Calculated properties

RPBE run on Ru(0001)-supported Ru5 cluster, lowest form found, unreacted with the surface (remark: the same calculation in r2SCAN+rVV10 missed its lab check; a larger cell may hold a lower, longer shape) finished: energy required to detach a single atom from the cluster onto the bare surface as an isolated adatom = 0.79 eV
r²SCAN+rVV10 run on single Pt atom on suspended 1H-MoS2 monolayer with a nearest opposite-face pair of S vacancies at 6% biaxial tension, where it lands (remark: the spin state depends on the k-mesh) finished: local magnetic moment on the Pt atom from Hirshfeld partitioning = 0.13 μ_B, total spin moment M_tot = 0 μ_B
rev-vdW-DF2//r²SCAN+rVV10 run on clean (111) facet of Cu, reaction [C6H5S]* + HfCl4 → Cl* + [C6H5S]HfCl3 at a full inhibitor layer of benzenethiol (bound by PhSH → C6H5S* + ½ H2; 5.4 per nm²), less one molecule per cell,, 1.48 nm² cell (remark: not checked against measurements) finished: ΔE, separated reactants → separated products = 0.90 eV
ωB97M-V//ωB97X-D3(BJ) run on the gas-phase ion-pair formation e⁻ + AgCl(PH3) → AgCl⁻ + PH3⁺ + e⁻ (remark: not checked against measurements) finished: thermochemical threshold at 0 K = 9.66 eV
ωB97X-D3(BJ) run on gaseous B(OH)⁺, doublet, cation of: hydroxoboron finished: harmonic vibrational wavenumber (mode 1 of 4, in increasing order) = 216 cm-1, harmonic vibrational wavenumber (mode 2 of 4, in increasing order) = 237 cm-1, harmonic vibrational wavenumber (mode 3 of 4, in increasing order) = 1858 cm-1, harmonic vibrational wavenumber (mode 4 of 4, in increasing order) = 3779 cm-1
transition-state theory on rev-vdW-DF2//r²SCAN+rVV10 run on AlN(0001), with NH2 on three in four of the top Al atoms and NH3 on the rest, reaction N-H* + Ru(EtCp)2 → N-Ru(EtCp)* + EtCpH (Ru(EtCp)2 = bis(ethylcyclopentadienyl)ruthenium), 1.00 nm² cell, gas at 10 Pa (remark: this method missed its lab check on sticking probabilities; a lower path may exist; crowded by its periodic images; the polar slab has an unscreened field) finished: activation energy for reaction out of the adsorbed state from the Arrhenius equation at 250 °C = 3.34 eV, log10 k_fwd (k_fwd in s⁻¹, adsorbed reactant) at 250 °C = -19.2
DFT (r2SCAN) run on 12.1 C atoms per nm² between two CsCl-type NiAl(110) crystals, listed from the bottom up, close-packed rows parallel (remark: this method missed its lab check; an idealized interface) finished: separation energy per unit area at the weakest plane = 2.14 J/m²
DFT (r2SCAN) run on InGaZnO4 (amorphous, low density, 5.53 g/cm³), O atom (bonded to 1 In, 1 Ga and 1 Zn; to 2 In, 1 Ga and 1 Zn without the defect; 2.99 Å from the defect) at interstitial H (charge -1; as a hydroxyl; nearest metals Zn at 2.4 Å, Zn at 2.5 Å, Zn at 2.6 Å, In at 3.3 Å and Ga at 3.4 Å) (remark: such values missed their lab check; a learned potential made the glass; it may ionize in a larger cell; metals trap two of the electrons, and in HSE06 such forms are almost never as stable as charge +1; includes a lasting rearrangement of the glass) finished: ¹⁷O QCC (C_Q) = 2.45 MHz, quadrupolar asymmetry = 0.70
RPBE//rev-vdW-DF2 run on cubic Laves phase ZrZn2 (remark: not checked against measurements) finished: harmonic formation enthalpy at 298 K = -0.287 eV atom⁻¹
LAK + Landauer transport run on Σ51 (1 1 10)[1-10] symmetric tilt grain boundary in bcc W (remark: the same calculation in r2SCAN missed its lab check) finished: specific resistance (resistance × area) = 1.06 fΩ m², electron reflection coefficient R (mean) = 45.2 %, conductance per area from the Landauer formula = 0.4274 ×10¹⁵ S/m²
DFT (PBEsol) run on single Co atom adsorbed on clean GaN(10-10) (remark: the same calculation in r2SCAN+rVV10 missed its lab check on metal adatoms; functionals disagree on its spin) finished: adatom adsorption energy E_ads (gas-phase atom as zero, negative if bound) = -3.177 eV
optB88-vdW//rev-vdW-DF2 run on Al(N(CH3)2)(EtCp) adsorbed on Al/Ir-terminated IrAl(110) (remark: the same calculation in rev-vdW-DF2 missed its lab check) finished: formation energy ΔEf with respect to solid aluminum and gaseous CH4, NH3 and H2 = 5.36 eV
hybrid DFT (HSE06) run on Re_Ti defect in a free-standing TiS3 monolayer (remark: a carrier spreads over the cell; such sites, shapes and spins missed their lab check) finished: spin magnetic moment per supercell, charge state 0 = 1 μ_B, Re–S bond length to the nearest neighbor (q = 0) = 2.43 angstrom, QB(Re) at q = 0 = 1.29 e
DFT (PBEsol) run on rutile TiO2–ZrO2 with (101) superlattice ordering, 1 and 1 cation planes in turn, stress-free, space group Pc, the ideal rutile cell's axes, single domain at 0 K and fixed strain (remark: the same calculation in r2SCAN+rVV10 missed its lab check; the cell is polar, so this may be a frozen ferroelectric's response; undoped rutile TiO2 comes out much too soft) finished: finite-field dielectric constant along the stacking direction between ±1 MV/cm = 66.0, polarization induced by 1 MV/cm (normal to the layers, in the stiffer sense) = 5.65 μC/cm², energy density stored at 1 MV/cm (normal to the layers, in the stiffer sense) = 2.80 J/cm³, polarization induced by 1 MV/cm (normal to the layers, in the softer sense) = 5.86 μC/cm², energy density stored at 1 MV/cm (normal to the layers, in the softer sense) = 2.89 J/cm³
HSE06-D3(BJ)//r²SCAN+rVV10 run on OH-terminated amorphous Ta2O5 (4.7 OH nm⁻²), reaction [C4H12NSi]* + Ru(tmm)(CO)3 → [C4H12NSi]Ru(tmm)(CO)2* + CO (Ru(tmm)(CO)3 = tricarbonyl(trimethylenemethane)ruthenium) at a full inhibitor layer of bis(dimethylamino)dimethylsilane (bound by SiMe2(NMe2)2 + H* → SiC4H12N* + C2H7N; 3.1 per nm²), less one molecule per cell,, 1.27 nm² cell (remark: not checked against measurements; an unconfirmed saddle; one patch of a glass that a learned potential made; the slab has a lower form) finished: apparent barrier (transition state vs. separated reactants) = 1.53 eV, surface reaction barrier starting from the adsorbed state = 2.08 eV
ωB97M-V//ωB97X-D3(BJ) run on e + CoO(OH) → OH + CoO+ + 2e (dissociative ionization, gas phase) (remark: not checked against measurements) finished: thermochemical threshold at 0 K = 12.50 eV